Computed values

formula	case	functional	remark	result
SiI2 adsorbate on the CoSi(100) slab with mixed Co–Si termination and a pre-existing O adlayer of 7.7 atoms/nm²	1.17 nm² of surface per periodic cell	rev-vdW-DF2	the surface itself rearranges; the layer rearranges into a higher form than its reference, and a lower one may exist; the layer has a lower arrangement that the search missed	shortest bond from adsorbate I to surface Co 2.58 Å; shortest bond from adsorbate Si to surface Co 2.20 Å; shortest bond from adsorbate Si to surface Si 2.66 Å; shortest bond from adsorbate I to surface Si 2.94 Å; longest I-Si bond length within the adsorbate 2.94 Å
SiH2I2 on the bare CoSi2(111) surface, terminated by a complete Si-Co-Si trilayer	adsorbed without dissociation, 0.91/nm²	rev-vdW-DF2	at best metastable, as a reacted form is lower in r2SCAN+rVV10	shortest bond from adsorbate I to surface Co 2.70 Å
AlClI3 adsorbed on Al/Co-terminated CoAl(110)	-	rev-vdW-DF2	some starts fell apart, so it may be short-lived	shortest bond from adsorbate I to surface Co 2.61 Å; shortest bond from adsorbate I to surface Al 3.04 Å; Al-Cl bond length within the adsorbate 2.11 Å; longest Al-I bond length within the adsorbate 2.72 Å